Task: estimate the r2SCAN result for orthorhombic BaCuF4 (Cmc21, no. 36).
Answer: highest phonon frequency 568 cm-1, highest longitudinal phonon frequency at gamma 568 cm-1, mean phonon frequency 222 cm-1, Debye temperature of the mean phonon frequency 426 K, widest phonon gap 28 cm-1 and zero point energy 41.3 meV/atom

Task: estimate the r2SCAN+U result for tetragonal TiTaO4 (I41md, no. 109).
Answer: highest phonon frequency 849 cm-1, mean phonon frequency 371 cm-1, Debye temperature of the mean phonon frequency 711 K, widest phonon gap 29 cm-1, zero point energy 68.9 meV/atom and isochoric specific heat at 298 K 0.385 J/(g K)

Task: estimate the r2SCAN result for rutile NbO2 (remark: has imaginary modes; may be too low, without LO-TO splitting).
Answer: highest phonon frequency 653 cm-1

Task: estimate the r2SCAN result for cubic VFeRuAl (F-43m, no. 216) (remark: may be too low, without LO-TO splitting).
Answer: highest phonon frequency 430 cm-1

Task: estimate the r2SCAN result for rhombohedral Fe3ZnC (R-3m, no. 166).
Answer: highest phonon frequency 747 cm-1, mean phonon frequency 291 cm-1, Debye temperature of the mean phonon frequency 558 K, widest phonon gap 245 cm-1, zero point energy 54.1 meV/atom and isochoric specific heat at 298 K 0.421 J/(g K)

Q: What does r2SCAN give for cubic La3Al5S12 (Ia-3d, no. 230)?
A: The highest phonon frequency is 492 cm-1, the mean phonon frequency is 238 cm-1, the Debye temperature of the mean phonon frequency is 457 K, the widest phonon gap is 0 cm-1, the zero point energy is 44.3 meV/atom and the isochoric specific heat at 298 K is 0.470 J/(g K).

Q: What does r2SCAN+U give for triclinic ordered Ba0.25Sr0.75CoO3 (P1, no. 1)?
A: The highest phonon frequency is 684 cm-1, the mean phonon frequency is 347 cm-1, the Debye temperature of the mean phonon frequency is 665 K, the widest phonon gap is 0 cm-1, the zero point energy is 64.5 meV/atom and the isochoric specific heat at 298 K is 0.464 J/(g K).

Q: What does r2SCAN give for cubic AgCr4SnSe8 (F-43m, no. 216)?
A: The highest phonon frequency is 277 cm-1, the mean phonon frequency is 161 cm-1, the Debye temperature of the mean phonon frequency is 309 K, the widest phonon gap is 8 cm-1, the zero point energy is 30.0 meV/atom and the isochoric specific heat at 298 K is 0.309 J/(g K).

Q: What does r2SCAN+U give for orthorhombic Ni3(AsO4)2?
A: The highest phonon frequency is 898 cm-1, the highest longitudinal phonon frequency at gamma is 895 cm-1, the mean phonon frequency is 401 cm-1, the Debye temperature of the mean phonon frequency is 769 K, the widest phonon gap is 112 cm-1 and the zero point energy is 74.5 meV/atom.

Task: estimate the r2SCAN result for monoclinic Ba2SiO4 (P21/m, no. 11).
Answer: highest phonon frequency 955 cm-1, highest longitudinal phonon frequency at gamma 955 cm-1, mean phonon frequency 352 cm-1, Debye temperature of the mean phonon frequency 675 K, widest phonon gap 261 cm-1 and zero point energy 65.5 meV/atom

Task: estimate the r2SCAN result for tetragonal Na3RuH7 (P42/mnm, no. 136).
Answer: highest phonon frequency 2084 cm-1, mean phonon frequency 737 cm-1, Debye temperature of the mean phonon frequency 1414 K, widest phonon gap 365 cm-1, zero point energy 137.1 meV/atom and isochoric specific heat at 298 K 0.825 J/(g K)

Q: What does r2SCAN give for cubic Ba4CaCu3O9 (Pm-3n, no. 223) (remark: may be too low, without LO-TO splitting)?
A: The highest phonon frequency is 767 cm-1.

Task: estimate the r2SCAN+rVV10 result for monoclinic Sr3Ge2P4 (P21/c, no. 14).
Answer: highest phonon frequency 377 cm-1, highest longitudinal phonon frequency at gamma 377 cm-1, mean phonon frequency 188 cm-1, Debye temperature of the mean phonon frequency 361 K, widest phonon gap 21 cm-1 and zero point energy 35.0 meV/atom

Task: estimate the r2SCAN result for monoclinic SrP2O6 (P21/c, no. 14).
Answer: highest phonon frequency 1354 cm-1, highest longitudinal phonon frequency at gamma 1354 cm-1, mean phonon frequency 503 cm-1, Debye temperature of the mean phonon frequency 965 K, widest phonon gap 77 cm-1 and zero point energy 93.5 meV/atom

Task: estimate the r2SCAN+rVV10 result for monoclinic C8H12Br4 (P21/c, no. 14).
Answer: highest phonon frequency 3154 cm-1, mean phonon frequency 1133 cm-1, Debye temperature of the mean phonon frequency 2173 K, widest phonon gap 1579 cm-1, zero point energy 210.6 meV/atom and isochoric specific heat at 298 K 0.540 J/(g K)

Task: estimate the r2SCAN+U result for Mn2SiO4 (Pnma).
Answer: highest phonon frequency 1018 cm-1, highest longitudinal phonon frequency at gamma 1018 cm-1, mean phonon frequency 402 cm-1, Debye temperature of the mean phonon frequency 772 K, widest phonon gap 226 cm-1 and zero point energy 74.8 meV/atom
As measured, it has a Debye temperature of 535 K (300 K, from elastic constants).